When MnFeP2 (space group Pmn21) is calculated with PET-OMat-S (machine-learned potential), the bulk modulus is 177 GPa.
When a (001) slab of B20 MnSi (space group P2_13) (6.7-Å-thick slab) is calculated with DFT-PBEsol, the net magnetic moment is 0.8 μB per atom.
When BaSrPt2Sb6 (space group Amm2) is calculated with MACE-MPA-0 (machine-learned potential), the formation energy is -0.5 eV per atom.
We ran DFT-PBE on the (110) surface of ZrTiSi4 (space group C2/m) (10.5 Å film) and found that its work function is 3.3 eV.
When SnSiO4 (space group P21/c) is calculated with rigid-ion Morse (force field), the volume is 10 Å³ per atom.
We ran DFT-PBE on a neutral Va_F center (4-fold site) in Ba2Zr2N3F3 (space group P-4m2) (30-atom host supercell) and found that its net spin moment of the cell is 0.999 μB and its largest spin moment on one atom is 0.140 μB.
When a F_O center (next to 3 Mg and 2 Zn) in ordered Mg0.5Zn0.5O (space group P-6m2) (1/16 substitution) is calculated with DFT-PBEsol, the substitution energy is 0.5 eV.
When an isolated sheet of C (space group R-3m) (3-layer) is calculated with LAK, the electron affinity is 4.3 eV. In the lab, C (graphene, P6/mmm) shows an electron affinity of 4.6 eV (monolayer).